Simulation summary

crystal; case; method; remark; ¹⁷O NMR quadrupolar coupling parameter C_Q [MHz]
amorphous InGaO_x (In/Ga = 1/1); "O atom (bonded to 1 In and 2 Ga; 1.54 Å from the defect) at interstitial H (charge -1; as a hydroxyl; nearest metals Ga at 2.3 Å, In at 2.6 Å, In at 2.7 Å, Ga at 2.7 Å and Ga at 2.7 Å)"; HSE06 on r2SCAN geometries; "such values missed their lab check; a learned potential made the glass; metals trap two of the electrons, and in HSE06 such forms are almost never as stable as charge +1; includes a lasting rearrangement of the glass"; 4.60
amorphous In-Ga oxide (In:Ga = 1:5); "O atom (bonded to 3 Ga; 3.18 Å from the defect) at interstitial H (charge -1; as H on metal; nearest metals Ga at 1.5 Å, Ga at 2.7 Å, Ga at 2.8 Å, Ga at 2.9 Å and Ga at 3.1 Å)"; HSE06 on r2SCAN geometries; "such values missed their lab check; a learned potential made the glass; usually not the lowest form at this charge"; 5.86
amorphous InGaO_x (In/Ga = 3/1); O atom (bonded to 2 In and 1 Ga at 1.90 to 2.19 Å), defect-free, quenched sample 6; HSE06 on r2SCAN geometries; "such values missed their lab check; a learned potential made the glass"; 5.13
amorphous In-Ga-Zn oxide (In:Ga:Zn = 2:1:1); "O atom (bonded to 1 Ga and 2 Zn; to 2 Ga and 2 Zn without the defect; 2.74 Å from the defect) at an O vacancy holding one H (charge -1; as H on metal; the missing O was bonded to 1 In, 2 Ga and 1 Zn; nearest metals Ga at 1.6 Å, Ga at 1.6 Å, Zn at 2.1 Å, In at 2.1 Å and In at 3.7 Å)"; LAK on r2SCAN geometries; "such values missed their lab check; a learned potential made the glass; it may ionize in a larger cell; metals trap two of the electrons, and in HSE06 such forms are almost never as stable as charge +1"; -3.89
amorphous InZnO_x (In/Zn = 1/1); O atom (bonded to 2 In and 2 Zn at 1.94 to 2.31 Å), defect-free, quenched sample 6; HSE06 on r2SCAN geometries; "such values missed their lab check; a learned potential made the glass"; 3.51
amorphous phase of In-Ga-Zn-O with 3:2:1 cation stoichiometry; "O atom (bonded to 4 In; 3.26 Å from the defect) at interstitial H (charge -1; as a hydroxyl; nearest metals Ga at 2.6 Å, Ga at 2.6 Å, In at 2.6 Å, Ga at 2.6 Å and In at 2.7 Å)"; HSE06 on r2SCAN geometries; "such values missed their lab check; a learned potential made the glass; it may ionize in a larger cell; metals trap two of the electrons, and in HSE06 such forms are almost never as stable as charge +1"; 1.73
amorphous GaZnO_x (Ga/Zn = 5/1); "O atom (bonded to 2 Ga and 1 Zn; 3.82 Å from the defect) at interstitial H (charge +1; as a hydroxyl; nearest metals Ga at 2.5 Å, Ga at 2.5 Å, Ga at 2.8 Å, Zn at 3.1 Å and Zn at 3.3 Å)"; LAK on r2SCAN geometries; "such values missed their lab check; a learned potential made the glass"; 3.44
amorphous In-Ga oxide (In:Ga = 2:1); "O atom (bonded to 2 In and 1 Ga; 3.06 Å from the defect) at an O vacancy holding one H (charge -1; as H on metal; the missing O was bonded to 2 In and 1 Ga; nearest metals Ga at 1.9 Å, In at 2.1 Å, In at 2.3 Å, In at 3.2 Å and Ga at 3.3 Å)"; LAK on r2SCAN geometries; "such values missed their lab check; a learned potential made the glass; metals trap two of the electrons, and in HSE06 such forms are almost never as stable as charge +1"; 3.65